glassy SiO_x at x = 1.5 (Si44O66 structural model), reaction Si-Si + HF → Si-F + H-Si of one molecule with one Si-Si bond, at one 2.34 Å bond picked as typical, with the attacked Si bonded to 2 O and 2 Si, and the leaving Si to 4 Si at angles of 96°, 97° and 104° to the bond by PBE0-D3(BJ) on r2SCAN+rVV10 geometries (remark: the same calculation in r2SCAN+rVV10 missed its lab check on reaction energies; the glass is a bond-switching model) → energy of the product minus that of the free molecule plus the empty glass -0.62 eV
bare Cu(111), reaction [C2H2O2]H* + RuO4 → [C2H2O2]ORuO2(OH)* at a full inhibitor layer of acetic acid (bound by AcOH → C2H3O2* + ½ H2; 6.7 per nm²), 1.48 nm² cell by r2SCAN+rVV10 (remark: not checked against measurements) → ΔE, separated reactants → adsorbed products -1.05 eV
reaction Rh(EtCp)(CO)2* + H* → Rh(CO)2* + EtCpH* on Rh(111), EtCpH: 1-ethylcyclopentadiene by optB88-vdW//rev-vdW-DF2 (remark: this method puts whole depositions too far uphill) → ΔE of reaction with adsorbates at infinite separation -0.03 eV
decomposition CH3N(CH3)CHC(CH2)O* → CH3N(CH2)CHC(CH2)O* + H* over Ni-terminated δ-Ni2Si(100), indexed with b < a < c by RPBE//rev-vdW-DF2 (remark: not checked against measurements) → ΔE of reaction with adsorbates at infinite separation 0.46 eV
the reaction CCHC(C)CO* → CCHCC* + CO* on Ru(10-11) by RPBE//rev-vdW-DF2 (remark: not checked against measurements) → ΔE of reaction with adsorbates at infinite separation -0.61 eV
AlHF(a) → AlF(a) + H(a) on CoAl(110)-Al/Co by RPBE//rev-vdW-DF2 (remark: this method puts whole depositions too far uphill) → ΔE of reaction with adsorbates at infinite separation -0.15 eV
decomposition of SiI2N(CH3)2* into N(CH3)2* + SiI2* on the Si-terminated (021) facet of TiSi2 in the C49 structure (cell axes a < c < b) by r2SCAN+rVV10//rev-vdW-DF2 (remark: not checked against measurements; an adsorbate has partly split) → ΔE of reaction with adsorbates at infinite separation -0.24 eV
CH2N(ads) → CH2(ads) + N(ads) on Si-terminated CoSi2(111) by RPBE//rev-vdW-DF2 (remark: not checked against measurements; the surface itself rearranges) → ΔE of reaction with adsorbates at infinite separation 1.03 eV
otherwise bare Si(001)-(2×1), reaction AsH2* → AsH* + H* (decomposition of an adsorbed fragment; the group's H moves to a surface Si atom that is bonded to its site, and its As atom bonds to a surface Si atom that is bonded to its site) at neighbouring atoms of two dimers in one row (Si-AsH2 and Si-H), periodic surface cell, 2.36 nm² by HSE06-D3(BJ)//r2SCAN+rVV10 (remark: not checked against measurements; the reference surface isn't in its lowest form) → ΔEr (product at best site found) -1.33 eV
clean Mo(110) surface, reaction MoCl5 → MoCl4* + Cl* at a full inhibitor layer of acetylacetone (enol) (bound by Hacac → C5H7O2* + ½ H2; 3.3 per nm²), less one molecule per cell,, simulation cell cross-section 1.54 nm² by rev-vdW-DF2//r2SCAN+rVV10 (remark: not checked against measurements) → ΔE, separated reactants → adsorbed products -2.59 eV
reaction WH2Cp2* + H* → WHCp2* + H2* on W(110) by RPBE//rev-vdW-DF2 (remark: this method puts whole depositions too far uphill) → ΔE of reaction with adsorbates at infinite separation 0.78 eV
the reaction AlHCl2* → AlHCl* + Cl* on Ni(111) by RPBE//rev-vdW-DF2 (remark: this method puts whole depositions too far uphill) → ΔE of reaction with adsorbates at infinite separation -0.10 eV
hydrogen-passivated germanium (001) surface with 2×1 periodicity, reaction Sn (second layer) + Ge (top layer) → Sn (top layer) + Ge (second layer) (direct exchange between the top two layers; the two bonded atoms swap places directly, with no adatom or vacancy to help), periodic surface cell, 2.56 nm² by HSE06-D3(BJ)//r2SCAN+rVV10 with a ωB97M-V cluster correction (remark: not checked against measurements) → E_rxn 0.05 eV
the reaction CH3NCHC* → CH2NCHC* + H* on Co/Si-terminated CoSi(100) by rev-vdW-DF2 (remark: not checked against measurements) → ΔE of reaction with adsorbates at infinite separation 0.89 eV
amorphous SiO2 with 4.1 OH per 100 Å² of surface, reaction O-H* + Ru(EtCp)(NC4H4) → O-Ru(EtCp)* + pyrrole (Ru(EtCp)(NC4H4) = (ethylcyclopentadienyl)(pyrrolyl)ruthenium), simulation cell cross-section 1.45 nm² by ωB97M-V//r2SCAN+rVV10 (remark: not checked against measurements; one patch of a glass that a learned potential made; the slab has a lower form) → ΔE, separated reactants → adsorbed products -0.57 eV, ΔE, separated reactants → separated products 0.74 eV, overall reaction energy, separated reactants to separated products (annealed surface) 0.53 eV, reaction energy for desorption of the gaseous product 1.32 eV
reaction Ta(N(CH3)2)5* → Ta(CH3NCH2)(N(CH3)2)4* + H* on Si-terminated TaSi2(10-12) by rev-vdW-DF2 (remark: this method puts whole depositions too far uphill) → ΔE of reaction with adsorbates at infinite separation -0.48 eV
CH3NCH(ad) → CH3NC(ad) + H(ad) on β-Mo2N(001) (Mo/N-terminated) by optB88-vdW//rev-vdW-DF2 (remark: not checked against measurements) → ΔE of reaction with adsorbates at infinite separation 0.11 eV
the reaction CH2NH2* → CH2* + NH2* on Hf/N-terminated HfN(100) by optB88-vdW//rev-vdW-DF2 (remark: not checked against measurements; the program warned about an electronic state) → ΔE of reaction with adsorbates at infinite separation -0.29 eV
Ir(CH2CCH2)* → Ir* + CH2CCH2* on the Ir(211) surface by r2SCAN+rVV10//rev-vdW-DF2 (remark: this method puts whole depositions too far uphill) → ΔE of reaction with adsorbates at infinite separation 0.12 eV
TiN (100), bare, reaction MoCl5 → MoCl4* + Cl* at a full inhibitor layer of trichloro(propyl)silane (bound by Si(nPr)Cl3 → SiC3H7Cl2* + Cl*; 1.7 per nm²), less one molecule per cell,, simulation cell cross-section 1.78 nm² by rev-vdW-DF2//r2SCAN+rVV10 (remark: not checked against measurements; its electronic state is in doubt) → ΔE, separated reactants → adsorbed products -5.01 eV
the reaction RuCl2(CO)3* → RuCl(CO)3* + Cl* on Al-terminated RuAl(100) by r2SCAN+rVV10//rev-vdW-DF2 (remark: this method puts whole depositions too far uphill) → ΔE of reaction with adsorbates at infinite separation -0.70 eV
Al(N(CH3)2)2Cl* → Al(N(CH3)2)Cl* + N(CH3)2* on the Al-terminated Al3Ti(110) surface by r2SCAN+rVV10//rev-vdW-DF2 (remark: this method puts whole depositions too far uphill) → ΔE of reaction with adsorbates at infinite separation 0.05 eV
bare monoclinic ZrO2(-111), ligand transfer O* + Hhfac → O-H* + hfac*, which hands hfac to a top Zr atom (originally bonded to 6 O), 1.33 nm² cell by HSE06-D3(BJ)//r2SCAN+rVV10 (remark: not checked against measurements) → ΔE from the separated reactants to the product -2.47 eV, reaction energy (from the separated reactants to the product, in the surface's lowest form found) -2.89 eV
the reaction CH2C(CH)OH* → CH2C(CH)O* + H* on Pt(111) by RPBE//rev-vdW-DF2 (remark: not checked against measurements) → ΔE of reaction with adsorbates at infinite separation 0.13 eV